Crystal, Case, Method, Remark, Shortest bond between an Mo atom of the adsorbate and an Mo atom of the surface [Å], Minimum bond length from adsorbed-species nitrogen to surface molybdenum [Å], C–C bond length in the adsorbate [Å], Maximum Mo-N bond length within the adsorbate [Å], Maximum C-N bond length within the adsorbate [Å]
Mo((CH3)3CN)2(N(CH3)2)2 adsorbed on Mo(110) precovered with 1.1 (CH3)3CN per nm², lateral cell area: 1.75 nm², rev-vdW-DF2, an adsorbed state may be short-lived, 2.66, 1.98, 1.54, 2.18, 1.49